La$_{2}$Cu$_{2}$Sn [Immm] was studied in r²SCAN, where its DOS within ~0.2 eV of E$_{F}$ equals 0.699 states/eV per atom, its directionally averaged bare plasma frequency equals 3.207 eV and its bulk resistivity × MFP, directional mean equals 20.52 10⁻¹⁶ Ω m². Within GGA-PBEsol, CaYAg$_{2}$Ga$_{4}$ [Amm2] is found to have a DOS within ~0.2 eV of E$_{F}$ of 0.307 states/eV per atom, an arithmetic mean of the Voigt and Reuss shear moduli of 47.83 GPa, a VRH Young's modulus of 119.1 GPa, a Poisson's ratio ν$_{H}$ in the Hill approximation of 0.244, a longitudinal wave speed c$_{L}$ in a polycrystal of 4.561 km s⁻¹ and a polycrystalline transverse sound velocity of 2.652 km s⁻¹. Within HSE03, NbVAu$_{2}$ [P4/mmm] (ε$_{biax}$ = +0.75% in the (110) plane) is found to have a DOS within ~0.2 eV of E$_{F}$ of 0.741 states/eV per atom, an avg. Fermi velocity v$_{F}$ of 3.937 10⁵ m/s, a strain energy per atom of -0.142 meV/atom and an average in-plane stress (tensile positive) of 0.696 GPa. Within r2SCAN+rVV10, Nb3W5 [Im-3m] is found to have a DOS within ~0.2 eV of E$_{F}$ of 0.450 states/eV per atom.